In experiments on CuInSe1.5S0.5 (alloy, I-42d), the band gap is 1.0 eV (film, spray pyrolysis).
Task: estimate the PBE result for ordered CuInSe1.5S0.5 (No. 5) (+1.6% strain along the [010] axis, no transverse cell relaxation).
Answer: computed band gap 0.00 eV